Ga DB (As_2O back-bonded) near Al2O3/GaAs(001) with Ga termination, 0.8 Å into the GaAs from interface 1, the upper cation-terminated (001) face of GaAs against Al2O3, total charge 0, reaction: among the atoms of Ga• + HF, a step that breaks As-Ga, Al-O and F-H and forms Al-F
functional: HSE06 hybrid DFT
remark: one path at one site in one model; a more direct path may be much lower; an end point may not be fully relaxed; not checked against measurements
apparent reaction barrier measured from the isolated neutral dangling bond and gaseous HF: 0.20 eV